Simulation summary

When Ni₂Y₅ in C2/c, No. 15 is calculated with r²SCAN, the elastic constant (C44) is 24.0 GPa, the elastic constant (C55) is 21.6 GPa, the elastic constant (C66) is 8.0 GPa, the elastic constant (C15) is 2.9 GPa, the elastic constant (C25) is -1.5 GPa and the elastic constant (C35) is -3.1 GPa.
We ran r2SCAN+rVV10 on Al₂As₄CaSr₂ in C2/m, No. 12 and found that its elastic constant (C46) is -1.5 GPa.
When Pd6Si in Cmcm is calculated with r²SCAN (remark: elastically unstable), the elastic constant (C44) is 69.7 GPa, the elastic constant (C55) is -16.1 GPa and the elastic constant (C66) is 33.9 GPa.
We ran r²SCAN on Ca₂NbO₆Rh in P2₁/c, No. 14 and found that its elastic constant (C46) is -5.7 GPa.
We ran r2SCAN+U on RbMnF₄·H₂O in C2/c, No. 15 and found that its elastic constant (C11) is 68.3 GPa, its elastic constant (C12) is 25.9 GPa, its elastic constant (C13) is 17.8 GPa, its elastic constant (C22) is 34.2 GPa, its elastic constant (C23) is 14.2 GPa and its elastic constant (C33) is 40.8 GPa.
We ran r2SCAN+U on TiNb3(PO4)6 in P1 and found that its elastic constant (C11) is 155 GPa, its elastic constant (C12) is 55.4 GPa, its elastic constant (C13) is 58.4 GPa, its elastic constant (C22) is 154 GPa, its elastic constant (C23) is 57.7 GPa and its elastic constant (C33) is 68.2 GPa.
We ran r²SCAN on CuGeSc₂ in P2₁/m, No. 11 and found that its elastic constant (C11) is 178 GPa, its elastic constant (C12) is 55.3 GPa, its elastic constant (C13) is 62.0 GPa, its elastic constant (C22) is 178 GPa, its elastic constant (C23) is 72.4 GPa and its elastic constant (C33) is 127 GPa.
We ran r2SCAN+U on CoMgMnO₄ in P2/m, No. 10 and found that its elastic constant (C11) is 249 GPa, its elastic constant (C12) is 83.9 GPa, its elastic constant (C13) is 79.7 GPa, its elastic constant (C22) is 345 GPa, its elastic constant (C23) is 64.8 GPa and its elastic constant (C33) is 229 GPa.
When C5H7N3 in P212121 is calculated with r2SCAN+rVV10, the elastic constant (C44) is 4.6 GPa, the elastic constant (C55) is 9.9 GPa and the elastic constant (C66) is 11.4 GPa.
When BaY2O4 in Cmcm is calculated with r²SCAN, the elastic constant (C11) is 249 GPa, the elastic constant (C12) is 64.5 GPa, the elastic constant (C13) is 59.6 GPa, the elastic constant (C22) is 200 GPa, the elastic constant (C23) is 106 GPa and the elastic constant (C33) is 198 GPa.
We ran r²SCAN on MgPd₈Sb₂ in Immm, No. 71 and found that its elastic constant (C44) is 65.0 GPa, its elastic constant (C55) is 54.8 GPa and its elastic constant (C66) is 67.3 GPa.
We ran r²SCAN on As₅GeY₆ in C2/m, No. 12 and found that its elastic constant (C44) is 61.3 GPa, its elastic constant (C55) is 60.4 GPa, its elastic constant (C66) is 47.9 GPa, its elastic constant (C15) is -20.6 GPa, its elastic constant (C25) is 21.6 GPa and its elastic constant (C35) is -1.0 GPa.